DFT results

Compound	Space group	Case	Functional	Remark	Result
Ga$_{11}$P$_9$Se$_2$S	I2$_1$2$_1$2$_1$	-	HSE06	-	net moment 0.00 μB per atom
Dy$_2$Rh$_2$CdBi$_2$	P$\bar{4}$m2	-	PBEsol	-	volume 22.0 Å³ per atom
KTh$_2$V$_3$O$_{12}$	I4$_1$/a	-	r2SCAN	-	density 5.87 g/cm³; energy above competing phases 16 meV/atom; cohesive energy 6.49 eV/atom
Y$_2$Mo$_3$Sn$_4$	Immm	-	PBEsol	-	density 7.89 g/cm³; states at Fermi level 0.88 per eV per atom
Sr$_8$Ni$_2$GeSi	P$\bar{6}$m2	-	r2SCAN	-	net moment 0.00 μB per atom
Sc$_3$AlN	Pm$\bar{3}$m	-	PBEsol	-	volume 16.7 Å³ per atom
Sc$_2$ZnSn	Fm$\bar{3}$m	-	r2SCAN	the magnetic order is undecided	net moment 0.00 μB per atom
Bi$_2$TaNbO$_8$	C2	-	HSE06	-	calculated least direct gap 3.89 eV
Ca3Mg3PdAl2	P-62m	wavelength: 532, thickness: 10	r2SCAN	-	chroma C* 1; share of sunlight that a flat surface absorbs 29 %; transmittance of daylight through a film 10 nm thick 34 %; width of the hyperbolic range of photon energy 0.00 eV; contrast of the reflectance between polarisations at 532 nm 21 points
K$_3$AgCl$_2$	P$\bar{3}$m1	-	HSE06	-	calculated least direct gap 1.94 eV
FeIr$_3$	I4/mmm	-	r2SCAN	-	volume 13.8 Å³ per atom
Li$_2$AgSn$_2$	I4$_1$/amd	wavelength: 633, thickness: 10	PBEsol, from the optical spectrum	-	plasma energy of the free electrons 4.49 eV